Computed values

Zr3TiAg2Cu2 [I4mm]
functional: GGA-PBEsol
polycrystalline longitudinal elastic wave velocity v$_l$: 4.953 km s⁻¹
S-wave velocity of the polycrystalline material: 2.533 km s⁻¹
Debye temperature from elastic constants: 326.1 K

tetragonal Zr$_8$As$_3$P [I4mm]
functional: GGA-PBEsol
polycrystalline longitudinal elastic wave velocity v$_l$: 5.452 km s⁻¹
S-wave velocity of the polycrystalline material: 2.822 km s⁻¹
Debye temperature from elastic constants: 353.0 K

monoclinic Ga$_2$InSc$_6$S$_3$ [C2/m]
functional: GGA-PBEsol
polycrystalline longitudinal elastic wave velocity v$_l$: 5.758 km s⁻¹
S-wave velocity of the polycrystalline material: 3.221 km s⁻¹
Debye temperature from elastic constants: 399.1 K

orthorhombic Ca$_2$NaKCl$_2$Br$_4$ [Amm2]
functional: GGA-PBEsol
polycrystalline longitudinal elastic wave velocity v$_l$: 3.277 km s⁻¹
S-wave velocity of the polycrystalline material: 1.712 km s⁻¹
Debye temperature from elastic constants: 186.8 K